DFT results

Crystal; Symmetry; expt.; Theory; Result
chalcopyrite copper gallium telluride; I4̄2d, no. 122; formation enthalpy -168.2 kJ/mol, or -0.4358 eV/atom; PBEsol; enthalpy of formation -0.2 eV/atom
Mg2Hg3Zn3S8; P3m1; -; PBEsol; "softest optical mode frequency at q = 0 (negative if unstable) 17.53 cm^-1; κ_L perpendicular to c at 300 K 2.732 W/mK"
Sr2RuGa; R3m; -; SevenNet-l3i5 (machine-learned potential); "elastic modulus C44 4.44 GPa; ν (Hill average) 0.385; v_L (polycrystal) 2.863 km s⁻¹; transverse sound velocity v_t of the polycrystalline aggregate 1.238 km s⁻¹; Debye temperature from elastic constants 128.4 K"
1T-hafnium disulfide; -; -; RPA@r2SCAN; enthalpy of formation -1.8 eV/atom